Simulation summary

Compound & Space group & System & Theory & Remark & Result \\
\hline
gaseous WHF2 & - & name: difluorohydridotungsten & binary-encounter-Bethe (BEB) theory on G0W0 levels//ωB97X-D3(BJ) & not checked against measurements; a ground state's spin is unsure & total EI cross section (10 eV) 0.148 Å²; total EI cross section (12 eV) 0.533 Å²; total EI cross section (15 eV) 1.26 Å²; total EI cross section (20 eV) 2.92 Å²; total EI cross section (30 eV) 5.30 Å²; total EI cross section (50 eV) 7.29 Å² \\
near-interface Si dangling bond with three O back-bonds at SiO$_{2}$/Si(110) & - & 4.3 Å into the amorphous SiO2 from interface 2, total charge 0, reaction: Si• + H2O → Si-OH + H & RPBE & one path at one site in one model; an end point may not be fully relaxed; not checked against measurements & E$_{IS}$ relative to neutral DB + H$_{2}$O(g) 0.58 eV \\
clean Ge(001)-(2×1) surface & - & reaction SnH4(g) → SnH3* + H* (dissociative adsorption; SnH3 goes to the Ge atom and H to the Sn atom) at neighbouring atoms of two dimers in one row (bare Ge and bare Sn), cell cross-section 2.56 nm² parallel to the surface & HSE06-D3(BJ)//r2SCAN+rVV10 & not checked against measurements & reactant adsorption energy (negative if bound) -0.61 eV; energy change on going from the separated reactants to the product -0.10 eV; reaction energy for the lowest-energy site found, from separated reactants to product -1.46 eV \\
polar orthorhombic (Pca21) Hf$_{0.5}$Zr$_{0.5}$O$_{2}$ with Ce on 12.5% of the cation sites & - & in-plane lattice fixed to the polar phase's (001) plane at 0% biaxial strain, most stable orientation of this phase, one Hf$_{14}$Zr$_{14}$Ce$_{4}$O$_{64}$ special quasirandom structure & r2SCAN+rVV10 & not checked against measurements & ΔE vs. polar Pca21 film 0.0 meV per formula unit \\
reaction Ti(CH3CH(CH3)O)3(CH3C(CH3)O)* → Ti(CH3CH(CH3)O)3* + CH3C(CH3)O* on Si/Ti-terminated C54-TiSi2(131) (axes a < b < c) & - & - & optB88-vdW//rev-vdW-DF2 & the same calculation in rev-vdW-DF2 missed its lab check & transition-state energy relative to the adsorbed reactant 0.81 eV \\
gaseous BMe2(dmp) & - & name: (3-dimethylaminopropyl)dimethylborane & binary-encounter-Bethe (BEB) theory on G0W0 levels//ωB97X-D3(BJ) & not checked against measurements & total EI cross section (70 eV) 26.1 Å²; total EI cross section (100 eV) 25.2 Å²; total EI cross section (200 eV) 19.7 Å²; total EI cross section (500 eV) 11.4 Å²; total EI cross section (1000 eV) 6.90 Å² \\
Ti-N bond-breaking reaction in wet etching of an oxidized titanium nitride surface (modeled as the cluster Ti(OH)$_{3}$-NHTi(OH)$_{3}$) by aqueous HBr & - & pathway with the new ligand coordinating to the metal first, 3 additional explicit waters, preformed etchant complex at 1 mol/L & LC-ωPBE-D3(BJ)/SMD//B3LYP-D4 & this method missed its lab check; the change with temperature is unreliable; rough, as its top isn't a saddle; the metal has fewer neighbors than in many solids, so may react far more easily than its film; the metal may hold too few waters; ωB97M-V's barriers on metals are below measured ones; forms with a further bridge, which can be much lower, were left out & log10 of the Eyring rate constant per bond (s⁻¹) at 80 °C and 1 M preassociated etchant 8.4 \\
amorphous In-Ga-O with In:Ga = 1:2 & - & O atom (neighbours Ga at 1.85 Å (which has 5 O), Ga at 1.91 Å (6 O), In at 2.07 Å (6 O)), defect-free quenched configuration #1, spectral broadening 1 eV, measured ZnO peak used as the energy calibration standard & r2SCAN with a full core hole & not checked against measurements; a learned potential made the glass & oxygen K-edge photoabsorption cross section at peak 1 of 5 0.83 Mb; peak absorption cross section at the oxygen K edge (2nd peak out of 5) 0.79 Mb; O K-edge XANES peak cross-section (peak 3 of 5) 0.87 Mb; O K-edge NEXAFS peak height (absolute cross section, 4th of 5 peaks) 0.88 Mb; O K-edge NEXAFS peak height (absolute cross section, 5th of 5 peaks) 0.40 Mb \\
GeSi3 & P-4m2 & interstitial P, an ordered alloy & HSE06 & a lower state may be missing; a charge may not be stable; unreliable, as a larger cell changes the relaxation energy greatly; this method missed its lab check on levels & reorganization energy for hole capture by the q = 0 defect 0.53 eV; avg. phonon energy (h⁺ capture at q = 0) 20 meV \\
amorphous Ga-Zn-O with Ga:Zn = 5:1 & - & O atom (bonded to 2 Ga and 1 Zn; 2.78 Å from the defect) at an O vacancy holding one H (charge -1; as H on metal; the missing O was bonded to 3 Ga; nearest metals Ga at 1.8 Å, Ga at 1.8 Å, Ga at 2.5 Å, Ga at 3.4 Å and Ga at 3.7 Å) & LAK on r2SCAN geometries & such values missed their lab check; a learned potential made the glass; metals trap two of the electrons & oxygen-17 quadrupolar coupling C_Q 5.85 MHz \\
amorphous In-Ga-O with In:Ga = 1:1 & - & O atom (bonded to 3 Ga; 2.60 Å from the defect) at interstitial H (charge -1; as a hydroxyl; nearest metals In at 2.4 Å, Ga at 2.4 Å, Ga at 2.5 Å, Ga at 2.8 Å and Ga at 3.1 Å) & LAK on r2SCAN geometries & such values missed their lab check; a learned potential made the glass; it may ionize in a larger cell; metals trap two of the electrons, and in HSE06 such forms are almost never as stable as charge +1 & oxygen-17 quadrupolar coupling C_Q 5.75 MHz \\
initially clean Al(111) surface with O at a coverage of 21.8 × 10¹⁴ cm⁻² & - & recoil ejection of AlO from the surface, outward-normal kick to the whole AlO group incl. shared ligands, 4 Al-Al, 3 Al-O and 2 O-Al bonds to the surface, Al 0.66 Å below the highest atom, 0.83 nm² cell, 0 K, single trajectory at 15.28 eV recoil & r2SCAN molecular dynamics & - & magnetic moment enclosed by the atom-centred spheres of the AlO at a simulation time of 66.61 fs 0.36 μ_B; magnetic moment enclosed by the atom-centred spheres of the AlO at a simulation time of 83.74 fs 0.44 μ_B; magnetic moment enclosed by the atom-centred spheres of the AlO at a simulation time of 102.73 fs 0.46 μ_B \\
monoclinic HfO$_{2}$ & P2$_{1}$/c & silicon–tungsten defect pair ($\mathrm{Si_{Hf}}$–$\mathrm{W_{Hf}}$), charge +1, C1 symmetry, local vibrational mode: the highest of 2, mainly a stretch of O-Si & r2SCAN & - & fractional contribution to the kinetic energy of the mode from one oxygen atom located 1.64 Å from the defect silicon 0.73; proportion of the vibrational mode's kinetic energy localised on the silicon of the defect 0.19; fractional contribution to the kinetic energy of the mode from one oxygen atom located 1.71 Å from the defect silicon 0.04 \\
InGaZnO4 & P2/m & Hf on In's site next to Li on Zn's site, Ga and Zn ordered in rows, charge +1, spin 1/2, on the In site with 6 O at a mean 2.19 Å, about C1 symmetry, nucleus: Zn with 4 O at 1.93 to 1.98 Å, 2.52 Å from the atom with the most spin & r2SCAN on HSE06 geometries & - & quadrupole coupling constant of ⁶⁷Zn -6.50 MHz; atomic spin population (Voronoi partitioning) 0.021 electrons \\
SiH$_{3}$CH$_{3}$* → CH$_{3}$* + SiH$_{3}$* over CoSi(100) terminated by Co and Si, Cl precoverage 8.5 nm⁻² & - & 1.17 nm² of surface per periodic cell & RPBE//rev-vdW-DF2 & the saddle has no imaginary mode on a rigid slab; the layer rearranges into a higher form than its reference, and a lower one may exist; it binds differently on the clean surface; the clean surface's value is doubtful & E$_{TS}$(covered) − E$_{TS}$(clean), both relative to the gas phase 3.57 eV \\
hexagonal La$_{2}$O$_{3}$(0001) hydroxylated to 10.0 OH/nm² & - & reaction O-ZrCl3* + H2O → O-ZrCl2(OH)* + HCl (co-reactant's ligand exchange; following O-H* + ZrCl4 → O-ZrCl3* + HCl; the grafted Zr is bonded to one O and two OH of the surface), cell cross-section 1.20 nm² parallel to the surface & HSE06-D3(BJ)//r2SCAN+rVV10 & not checked against measurements & reactant adsorption energy (negative if bound) -0.94 eV; reaction energy from separated reactants to separated products 0.73 eV; reaction energy excluding product desorption (separated reactants to adsorbed products) 0.11 eV; energy cost of desorbing the gaseous product from the surface 0.62 eV \\
CdF$_{2}$(s) & Fm-3m & etch reaction CdF2(s) + 2 H(Me2amd)(g) → Cd(Me2amd)2(g) + 2 HF(g) (Me2amd = N,N'-dimethylacetamidinate) & ωB97M-V//r2SCAN+rVV10 & only r2SCAN+rVV10 has a lab check's verdict & overall reaction energy per atom removed 3.06 eV \\
monoclinic ZrO2 & P21/c & Pt on Zr's site, charge -1, spin 1/2, about C1 symmetry, nucleus: Pt with 6 O at 1.98 to 2.29 Å, part of the defect and with the most spin & PBEsol on HSE06 geometries & transition-metal guests' couplings missed their lab check; this charge is never the stable one; much of the isotropic part may be the PAW potential's error; the orbital term is left out, and may be large & isotropic ¹⁹⁵Pt hyperfine coupling constant A$_{iso}$ 553 MHz \\
SnSSe on ZrS$_{2}$ with the Se plane at the interface (Se-Sn-S upward), sliding from AbC AbC to AbC BcA stacking & - & site letters run upward, cations lowercase and anions uppercase, layers constrained to equal in-plane lattice constants & HSE06-D3(BJ) on r2SCAN+rVV10 geometries & not checked against measurements & change in the potential step ΔV = V(vacuum above) − V(vacuum below) -35.1 mV; switchable vertical polarization in 2D (half the absolute difference in areal dipole density between the two states) 0.156 pC/m \\
sinoite (Si$_{2}$N$_{2}$O) & - & nitrogen–oxygen defect pair ($\mathrm{N_{O}}$–$\mathrm{O_{N}}$), charge +1, spin 1/2, about C1 symmetry, nucleus: Si with 4 N at 1.70 to 1.72 Å, 1.7 Å from the atom with the most spin & PBEsol on HSE06 geometries & - & atomic spin population (Voronoi partitioning) -0.001 electrons \\
non-crystalline In–Ga–Zn oxide with [In]:[Ga]:[Zn] = 3:1:1 & - & no defects & r2SCAN & such values missed their lab check; a learned potential made the glass & ensemble average of the mean ¹⁷O C_Q magnitude over 8 quenched structures 3.35 MHz; average magnitude of the ¹⁷O quadrupole coupling constant C_Q, lowest of 8 melt-quenched structures 3.06 MHz; largest site-averaged ¹⁷O C_Q magnitude among 8 quenched models 3.56 MHz; 1σ scatter of the mean absolute C_Q = e²qQ/h of ¹⁷O over 8 quenched samples 0.16 MHz; mean magnitude of the ⁶⁷Zn nuclear quadrupole coupling constant C_Q, averaged over 8 quenched samples 22.2 MHz; mean size of the quadrupole coupling C_Q of ⁶⁷Zn, lowest of 8 quenched samples 19.4 MHz \\
gas-phase dissociative electron attachment e⁻ + IrCp(CO)(thf) → Ir(CO)(thf) + Cp⁻ & - & thf: tetrahydrofuran & B2GP-PLYP-D3(BJ)//ωB97X-D3(BJ) & not checked against measurements & minimum energy thermochemically required for the reaction at 0 K 1.20 eV \\
monoclinic HfO2(010) between Mo(110) electrodes & - & O atom (bonded to 4 Hf at 2.09 to 2.21 Å; 2.6 Å from the defect's centre; 4.0 Å into the monoclinic HfO2(010) from the electrode's outer plane) at interstitial O (1.5 Å outside the electrode's outer plane) in a stack & PBEsol ΔSCF on r2SCAN geometries & atoms' shifts narrowly missed their lab check; one small model of the interface & XPS binding-energy shift of O 1s from the same atom's defect-free value -0.06 eV; initial-state part of the defect-induced O 1s BE shift (same atom, with vs. without the defect) -0.19 eV; screening part of the defect-induced O 1s core-level shift (same atom, with vs. without the defect) 0.13 eV \\
Al$_{7}$BN$_{8}$ & Cm & ruthenium incorporated on the aluminum sublattice, chemically ordered alloy, 4b site, 4 N neighbors, mean bond length 1.90 Å & r2SCAN with HSE06 band edges & such peaks were too low in GaN & free-to-bound emission peak (radiative electron capture, initial q = +1) 1.77 eV \\